Computed values

Q: What does HSE06+D3(BJ) give for monoclinic Bi2Te2S in C2/m?
A: The frequency of the highest optical mode at Γ in the computed cell is 208.4 cm^-1.

Task: estimate the PBEsol result for elpasolite cesium silver indium chloride.
Answer: frequency of the highest optical mode at Γ in the computed cell 275.6 cm^-1

Q: What does r2SCAN give for In2Ga2NAs3 in Cm?
A: The frequency of the highest optical mode at Γ in the computed cell is 557.1 cm^-1 and the mixing energy relative to Ga4NAs3 and In4NAs3 in the Cm structure is -17.37 meV per atom.

Task: estimate the HSE06 result for LiGaSe2 in I-42d.
Answer: frequency of the highest optical mode at Γ in the computed cell 337.7 cm^-1

Q: What does rVV10 give for tetragonal La2O2BrI in P4mm?
A: The frequency of the highest optical mode at Γ in the computed cell is 509.6 cm^-1.

Q: What does PET-OMat-S (machine-learned potential) give for Cu2FeGeSe4 in I-42m?
A: The frequency of the highest optical mode at Γ in the computed cell is 244.5 cm^-1.

Q: What does PET-OMat-S (machine-learned potential) give for half-Heusler PtMgSb?
A: The frequency of the highest optical mode at Γ in the computed cell is 238.5 cm^-1.

Task: estimate the r2SCAN result for monoclinic Hg3CdSe3Te in Cm.
Answer: frequency of the highest optical mode at Γ in the computed cell 175.4 cm^-1

Task: estimate the HSE06 result for orthorhombic AlIn2AsSb2 in Imm2.
Answer: frequency of the highest optical mode at Γ in the computed cell 323.1 cm^-1

Task: estimate the r2SCAN result for MgInAlSe3S in P1.
Answer: frequency of the highest optical mode at Γ in the computed cell 421.8 cm^-1 and mixing energy relative to MgInAlSe4 and MgInAlS4 in the I-4 structure 2.520 meV per atom

Q: What does HSE06 give for Cs4SnPb3Sb4 in P3m1?
A: The frequency of the highest optical mode at Γ in the computed cell is 153.1 cm^-1 and the mixing energy relative to CsSnSb and CsPbSb in the P3m1 structure is 0.763 meV per atom.

Q: What does PET-OMat-S (machine-learned potential) give for tetragonal SnCo2Ti in I4/mmm?
A: The frequency of the highest optical mode at Γ in the computed cell is 252.2 cm^-1.